Simulation summary

r2SCAN shifted to the HSE06 gap run on K3Pm2SmO6 (potassium promethium samarium oxide) (space group C2/m) (remark: 4f levels left out) finished: direct absorption edge (α = 1 μm⁻¹) = 5.34 eV, calculated absorption onset energy minus bandgap = 0.11 eV, direct absorption edge (α = 10 μm⁻¹) = 5.56 eV, optical absorption coefficient for vertical transitions at a wavelength of 589 nm = 0.00 per μm, limiting efficiency of a 0.5-micrometre-thick solar cell based on the direct absorption spectrum = 0.0 %